Simulation summary

DFT-r2SCAN run on amorphous InGaZnO4 generated with a cooling rate of 270 K/ps, O atom (bonded to 1 In, 1 Ga and 1 Zn at 1.79 to 2.16 Å), defect-free, quenched sample 2 (remark: such values missed their lab check; a learned potential made the glass) finished: ¹⁷O C_Q = -4.05 MHz, quadrupole asymmetry parameter η = 0.82